Simulation summary

formula  system  theory  remark  O–N(ads) bond length [Å]
hydroxylated anatase TiO₂(001) surface (4.7 terminal OH/nm²)  surface O atom (bonded to N of the adsorbate; 1.1 Å above the adsorbate-free surface's top heavy atom) beside reacted NF3 (split into NO (with O from the slab, with no bond to the surface) and 3 × F (on Ti)), adsorbed at an areal density of 0.78/nm²  r2SCAN+rVV10  the real surface's full reconstruction is left out; other products may be lower  1.09